RbBa2V2F11 in I4/mmm was studied in r²SCAN+U, where its electron occupation of the 2p subshell per fluorine atom equals 5.7 and its normalized first moment of the occupied F 2p projected density of states about the VBM equals -4.69 eV.

CsLa(SeO4)2 in P-3, trigonal was studied in r²SCAN shifted to the HSE06 gap, where its long-wavelength index of refraction equals 1.61, its clamped-ion dielectric permittivity ε(∞) equals 2.60, its index of refraction at 589 nm equals 1.63, its optical anisotropy Δn in the long-wavelength limit equals 0.030, its optical anisotropy Δn (589 nm) equals 0.031 and its reciprocal dispersive power equals 52.